Simulation summary

Task: estimate the DFT-r2SCAN result for hexagonal GaNi7 (P-6m2).
Answer: lightness in the CIE L*a*b* color space 85, redness (a*) -2, b* value 5 and chroma (C*ab) 5

Q: What does DFT-r2SCAN give for monoclinic Zn8Au3Y3 (C2/m)?
A: The lightness in the CIE L*a*b* color space is 81, the redness (a*) is 3, the b* value is 4 and the chroma (C*ab) is 5.